Simulation summary

crystal & symmetry & case & method & remark & ZFS parameter D (spin-spin only) [MHz] & magnitude of the transverse zero-field splitting from dipolar spin-spin coupling alone [MHz] \\
\hline
4H-SiC & P63mc & B on Si's site next to Mg on Si's site, 4H polytype, charge -1, spin 1, on the quasi-cubic site of Si and the quasi-cubic site of Si, about C1 symmetry & PBEsol on HSE06 geometries & such values missed their lab check; the ground state is unsure; not corrected for spin contamination; D's sign means little & 1575 & 446 \\